transition-state theory on HSE06-D3(BJ)//r²SCAN+rVV10 run on amorphous Si3N4 with 4.3 NH2 and 4.3 NH per nm², bis(acetylacetonato)dioxomolybdenum adsorbed on a full inhibitor layer of acetylacetone (enol) (bound by Hacac + NH2* → C5H7O2* + NH3; 3.4 per nm²), 1.16 nm² cell (remark: not checked against measurements; crowded by its periodic images; one patch of a glass that a learned potential made; the slab has a lower form; with estimated vibrations) finished: Arrhenius activation energy of molecular desorption (250 °C) = 0.99 eV, log10 of the rate constant of molecular desorption in s⁻¹ (150 °C) = 6.7, log10 of the rate constant of molecular desorption in s⁻¹ (250 °C) = 9.0, log10 of the rate constant of molecular desorption in s⁻¹ (350 °C) = 10.5
transition-state theory on HSE06-D3(BJ)//r²SCAN+rVV10 run on amorphous Al2O3 with 7.2 OH per nm², carrying the product of Mo(cht)(CO)3 → Mo(cht)(CO)2* + CO, H2 adsorbed, 1.11 nm² cell (remark: not checked against measurements; one patch of a glass that a learned potential made; the slab has a lower form) finished: Arrhenius activation energy of molecular desorption (250 °C) = 0.06 eV, log10 of the rate constant of molecular desorption in s⁻¹ (150 °C) = 12.6, log10 of the rate constant of molecular desorption in s⁻¹ (250 °C) = 12.7, log10 of the rate constant of molecular desorption in s⁻¹ (350 °C) = 12.8, log10 of the rate constant of molecular desorption in s⁻¹ (450 °C) = 12.9
transition-state theory on HSE06-D3(BJ)//r²SCAN+rVV10 run on amorphous SiO2 with 4.1 OH per nm², bis(acetylacetonato)dicarbonylruthenium adsorbed on a full inhibitor layer of (dimethylamino)trimethylsilane (bound by SiMe3(NMe2) + H* → SiC3H9* + C2H7N; 2.8 per nm²), less one molecule per cell,, 1.45 nm² cell (remark: not checked against measurements; crowded by its periodic images; one patch of a glass that a learned potential made; the slab has a lower form; with estimated vibrations) finished: Arrhenius activation energy of molecular desorption (250 °C) = 0.66 eV, log10 of the rate constant of molecular desorption in s⁻¹ (150 °C) = 10.8, log10 of the rate constant of molecular desorption in s⁻¹ (250 °C) = 12.3
transition-state theory on optB88-vdW//r²SCAN+rVV10 run on bare W(110), bis(tert-butylimido)bis(dimethylamido)molybdenum adsorbed on a full inhibitor layer of trimethoxy(propyl)silane (bound by Si(nPr)(OMe)3 → SiC5H13O2* + CH2O* + ½ H2; 2.0 per nm²), less one molecule per cell,, 1.48 nm² cell (remark: not checked against measurements; the reference layer relaxed to a lower form; with estimated vibrations) finished: Arrhenius activation energy of molecular desorption (250 °C) = 1.73 eV, log10 of the rate constant of molecular desorption in s⁻¹ (150 °C) = 2.9, log10 of the rate constant of molecular desorption in s⁻¹ (250 °C) = 6.9, log10 of the rate constant of molecular desorption in s⁻¹ (350 °C) = 9.5
transition-state theory on rev-vdW-DF2//r²SCAN+rVV10 run on bare Mo(110), trimethylgallium adsorbed on a full inhibitor layer of (dimethylamino)trimethylsilane (bound by SiMe3(NMe2) → SiC5H14N* + ½ H2; 2.0 per nm²), less one molecule per cell,, 1.54 nm² cell (remark: not checked against measurements; with estimated vibrations) finished: Arrhenius activation energy of molecular desorption (250 °C) = 1.66 eV, log10 of the rate constant of molecular desorption in s⁻¹ (150 °C) = -1.4, log10 of the rate constant of molecular desorption in s⁻¹ (250 °C) = 2.4, log10 of the rate constant of molecular desorption in s⁻¹ (350 °C) = 5.0
transition-state theory on optB88-vdW//r²SCAN+rVV10 run on bare (100) face of TiN, bis(ethylbenzene)molybdenum adsorbed on a full inhibitor layer of acetylacetone (enol) (bound by Hacac → C5H7O2* + ½ H2; 3.4 per nm²), 1.78 nm² cell (remark: not checked against measurements; with estimated vibrations) finished: Arrhenius activation energy of molecular desorption (250 °C) = 0.77 eV, log10 of the rate constant of molecular desorption in s⁻¹ (150 °C) = 9.2, log10 of the rate constant of molecular desorption in s⁻¹ (250 °C) = 11.0, log10 of the rate constant of molecular desorption in s⁻¹ (350 °C) = 12.2
transition-state theory on optB88-vdW//r²SCAN+rVV10 run on bare (0001) face of ruthenium, bis(ethylcyclopentadienyl)ruthenium adsorbed on a full inhibitor layer of 1,2-ethanedithiol (bound by ethanedithiol → C2H5S2* + ½ H2; 3.2 per nm²), 1.57 nm² cell (remark: not checked against measurements; with estimated vibrations) finished: Arrhenius activation energy of molecular desorption (250 °C) = 0.78 eV, log10 of the rate constant of molecular desorption in s⁻¹ (150 °C) = 8.9, log10 of the rate constant of molecular desorption in s⁻¹ (250 °C) = 10.7, log10 of the rate constant of molecular desorption in s⁻¹ (350 °C) = 11.9
transition-state theory on r²SCAN+rVV10 run on a-HfO2 with a surface OH coverage of 6.7 per nm², MoCl5 adsorbed on a full inhibitor layer of ethanol (bound by EtOH + OH* → C2H5O* + H2O; 5.9 per nm²), less one molecule per cell,, 1.19 nm² cell (remark: not checked against measurements; its electronic state is in doubt; one patch of a glass that a learned potential made; the adsorbed precursor has a lower state, perhaps behind a barrier; with estimated vibrations) finished: Arrhenius activation energy of molecular desorption (400 °C) = 0.55 eV, log10 of the prefactor of molecular desorption in s⁻¹ (400 °C) = 16.5, log10 of the rate constant of molecular desorption in s⁻¹ (250 °C) = 11.2, log10 of the rate constant of molecular desorption in s⁻¹ (400 °C) = 12.4, log10 of the rate constant of molecular desorption in s⁻¹ (550 °C) = 13.2
transition-state theory on r²SCAN+rVV10 run on hydroxylated monoclinic ZrO2(-111) with 4.5 bridging OH nm⁻², H2O adsorbed on a full inhibitor layer of butylphosphonic acid (bound by BuPO3H2 + OH* → PC4H10O3* + H2O; 4.5 per nm²), 1.33 nm² cell (remark: this method missed its lab check on layers' densities and losses; the reference surface relaxed to a lower form) finished: Arrhenius activation energy of molecular desorption (250 °C) = 0.32 eV, log10 of the prefactor of molecular desorption in s⁻¹ (250 °C) = 14.9, log10 of the rate constant of molecular desorption in s⁻¹ (150 °C) = 11.0, log10 of the rate constant of molecular desorption in s⁻¹ (250 °C) = 11.8, log10 of the rate constant of molecular desorption in s⁻¹ (350 °C) = 12.3, log10 of the rate constant of molecular desorption in s⁻¹ (450 °C) = 12.6